MgRh2Si (Fm-3m) by r²SCAN (remark: without LO-TO splitting) -> maximum zone-center phonon frequency (no LO-TO splitting) 356 cm⁻¹
CsIF6 (R-3, no. 148) by r2SCAN+D3(BJ)-ATM (remark: without LO-TO splitting) -> maximum zone-center phonon frequency (no LO-TO splitting) 566 cm⁻¹
Zn4YAg (P6/mmm, no. 191) by MACE-MPA-0 (machine-learned potential) (remark: without LO-TO splitting) -> maximum zone-center phonon frequency (no LO-TO splitting) 166 cm⁻¹
VP4 (C2/c) by GGA-PBEsol (remark: without LO-TO splitting) -> maximum zone-center phonon frequency (no LO-TO splitting) 502 cm⁻¹